At the RPBE on r²SCAN+rVV10 geometries level, a shorted capacitor of tetragonal (P4mm) PbTiO3 (001) between Pt(001) electrodes (21 cation planes thick, ending in TiO2, fcc Pt strained to fit the film, abrupt single-domain model) (remark: not checked against measurements; a band edge may be pinned at the Fermi level) shows an electric field across the film thickness (negative when opposing the polarisation) of -1.1 MV/cm. At the PBEsol on r²SCAN+rVV10 geometries level, a shorted capacitor of polar (Pca21) HfO2 (001) between Zr-ended ZrN(111) electrodes (8 cation planes thick, rock-salt ZrN strained to fit the film, abrupt single-domain model, polarization counted from cubic fluorite) (remark: not checked against measurements; the electrode is strained by up to 6.9%) shows an electric field across the film thickness (negative when opposing the polarisation) of -2.4 MV/cm.